bare, unpassivated (110) RuAl, surface Ru atom (bonded to 6 Al and 4 Ru, and to C of the adsorbate; 0.1 Å above the adsorbate-free surface's top heavy atom; one of 2 alike) beside reacted Cr(CO)6 (split into C5CrO5 (on Al and Ru) and CO (on Al and Ru)), adsorbed at a surface density of 1.00 × 10¹⁴ per cm² by r2SCAN ΔSCF on r2SCAN+rVV10 geometries (remark: its lab check passed, but had no case like this; its calibration, in a metal, may not carry over; other products may be lower) -> core-level Ru 3d5/2 binding energy (from the Fermi level, calibrated to one measured line) 278.71 eV
H-covered Ru(0001) (θ = 1 ML, fcc sites), surface Ru atom (bonded to 2 H and 9 Ru, and to N of the adsorbate; 0.1 Å above the adsorbate-free surface's top heavy atom; one of 3 alike) beside reacted atomic N (turned into NH (with H from the slab, on Ru)), adsorbed at a surface density of 0.99 × 10¹⁴ per cm² by r2SCAN ΔSCF on r2SCAN+rVV10 geometries (remark: other products may be lower) -> core-level Ru 3d5/2 binding energy (from the Fermi level, calibrated to one measured line) 280.05 eV, core-level Ru 3d5/2 binding-energy shift (relative to the substrate's own line) 0.06 eV, initial-state part of the Ru 3d5/2 shift (relative to the substrate's own line) 0.07 eV, final-state (screening) part of the Ru 3d5/2 shift (relative to the substrate's own line) -0.01 eV